DD-RSH-CAM predicts that C in an interstitial position (C_i) in 3R-indium monoselenide has a distance from the C atom to its nearest neighbour, Se (charge -1) of 1.86 Å. DD-RSH-CAM gives C incorporated on the Zn sublattice (CZn) in cubic zinc selenide a distance from the C atom to its nearest neighbour, Se (charge -1) of 1.73 Å, a displacement of the C atom from the lattice site (charge -1) of 2.78 Å and a displacement of the C atom from the lattice site (charge -2) of 2.84 Å.